Simulation summary

formula; functional; remark; result
AlN–AlxGa1−xN (x = 0.125) heterointerface on a (0001) Al0.125Ga0.875N substrate; HSE06 with spin–orbit coupling; this method failed a lab check: barrier for holes; valence-band offset (AlN minus Al0.125Ga0.875N) -0.445 eV
Fddd Sc2Se3(001) on Cmcm TlI(001); r²SCAN+rVV10; -; "work of separation per unit area 0.537 J m⁻²; shortest distance across the interface 2.95 Å; interfacial dipole energy 0.604 eV"